First-principles data

orthorhombic BaMgS2 in Pmmn
functional: PBEsol
mh* (harmonic average over directions): 0.564 m0
Hill-averaged shear modulus GH: 26.99 GPa
E_Hill: 69.31 GPa
polycrystalline Poisson's ratio ν (Hill average): 0.284
longitudinal acoustic velocity (polycrystalline average): 4.852 km/s

tetragonal AgPbSeF in P4/nmm
functional: r²SCAN
mh* (harmonic average over directions): 0.628 m0

double perovskite Cs2NaInBr6
functional: HSE06
remark: doubtful
mh* (harmonic average over directions): 1.332 m0

tetragonal BeCu2TiTe4 in I-4
functional: PBEsol
mh* (harmonic average over directions): 0.422 m0

Ag3CuAl4Te8 in P-4
functional: r²SCAN
mh* (harmonic average over directions): 0.338 m0

cubic Rb2LiAsF6 in Fm-3m
functional: r²SCAN
remark: doubtful
mh* (harmonic average over directions): 2.602 m0

GaAl3P4 in P-43m
functional: PBEsol
mh* (harmonic average over directions): 0.312 m0

triclinic C13H12N2O2 in P-1, +1.6% biaxial strain in the (001) plane
functional: LDA
mh* (harmonic average over directions): 5.309 m0

orthorhombic BaSe2Mo2O11 in Cmc21
functional: optB88-vdW
remark: doubtful
mh* (harmonic average over directions): 4.739 m0

monoclinic Mg2CdSn3O6 in Cm, +6.75% shear strain between [100] and [010]
functional: vdW-DF2
mh* (harmonic average over directions): 0.944 m0
E_strain: 2.058 meV per atom
shear component of the stress tensor: 0.512 GPa

In3Ga2PAs4 in Cm
functional: r²SCAN
mh* (harmonic average over directions): 0.084 m0

tetragonal NaCu2VS4 in P-42m, +2.4% uniaxial strain along [110]
functional: HSE06
remark: doubtful
mh* (harmonic average over directions): 0.775 m0

tetragonal LaSF in P4/nmm, -0.5% biaxial strain in the (001) plane
functional: PBEsol
mh* (harmonic average over directions): 1.209 m0
E_strain: 0.460 meV per atom
average in-plane stress (σxx + σyy)/2 (tensile > 0): -0.799 GPa

triclinic SiO2 in P1, +2% uniaxial strain along [100], other dimensions held
functional: GLLB-SC
remark: doubtful
mh* (harmonic average over directions): 5.507 m0

tetragonal Zr2N2O in I4/mmm
functional: SCAN+rVV10
remark: doubtful
mh* (harmonic average over directions): 0.749 m0

monoclinic Ga2SeSTe in Cc
functional: r²SCAN
remark: doubtful
mh* (harmonic average over directions): 0.545 m0

orthorhombic PbZrO3 in Amm2, -0.75% uniaxial strain along [001]
functional: r²SCAN
mh* (harmonic average over directions): 0.608 m0
E_strain: 0.371 meV per atom
tension-positive uniaxial stress: -1.081 GPa

NaCuBrI in P3m1
functional: r²SCAN
remark: doubtful
mh* (harmonic average over directions): 0.711 m0

cubic Rn in Fm-3m
functional: LDA
mh* (harmonic average over directions): 1.469 m0

ScInPbBr6 in P312
functional: PBEsol
mh* (harmonic average over directions): 1.457 m0
Hill-averaged shear modulus GH: 4.94 GPa
E_Hill: 13.48 GPa
C11: 30.42 GPa
C12: 21.71 GPa

orthorhombic C2N2 in Pbca, at 0.5 GPa
functional: r²SCAN+D3(BJ)
mh* (harmonic average over directions): 2.699 m0

monoclinic SnPt2Se6 in C2/m, +1% uniaxial strain along [010]
functional: r²SCAN+D3(BJ)
mh* (harmonic average over directions): 0.464 m0
E_strain: 0.935 meV per atom
tension-positive uniaxial stress: 1.285 GPa

rhombohedral MgSc2ZrO6 in R3
functional: HSE06
remark: doubtful
mh* (harmonic average over directions): 6.385 m0

tetragonal BeCd4S5 in I-4, +2.25% biaxial strain in the (001) plane
functional: PBEsol
mh* (harmonic average over directions): 0.346 m0
E_strain: 4.176 meV per atom
average in-plane stress (σxx + σyy)/2 (tensile > 0): 1.391 GPa

monoclinic AgCrP2S6 in P2/c, -1.2% uniaxial strain along [001]
functional: r²SCAN+rVV10
remark: not the ground state
mh* (harmonic average over directions): 1.893 m0
maximum atom-resolved spin moment: 3.012 Bohr magnetons
E_strain: 0.980 meV per atom
tension-positive uniaxial stress: -1.239 GPa

tetragonal ordered CdS0.25Se0.5Te0.25 in P-4m2, +0.5% uniaxial strain along [001]
functional: r²SCAN
mh* (harmonic average over directions): 0.253 m0
E_strain: 0.020 meV per atom
tension-positive uniaxial stress: 0.117 GPa

orthorhombic C6H6O7 in P212121, at 2 GPa
functional: r²SCAN+rVV10
mh* (harmonic average over directions): 7.832 m0

monoclinic Cd3Zn4SSe6 in Cm, +0.75% uniaxial strain along [010]
functional: PBEsol
mh* (harmonic average over directions): 0.206 m0
E_strain: 0.212 meV per atom
tension-positive uniaxial stress: 0.457 GPa

tetragonal K5AuO2Se in P4/mmm
functional: PBEsol
remark: doubtful
mh* (harmonic average over directions): 2.045 m0

wolframite-type InTaO4, +1% biaxial strain in the (010) plane
functional: PBEsol
remark: doubtful
mh* (harmonic average over directions): 1.978 m0

rhombohedral Li2Lu2Pd2PbSi in R3m
functional: LDA
mh* (harmonic average over directions): 0.222 m0

rhombohedral TiSn3S7Se in R3m, -2% uniaxial strain along [0001]
functional: PBEsol
remark: doubtful: the gap is so narrow that the bands may be inverted
mh* (harmonic average over directions): 0.822 m0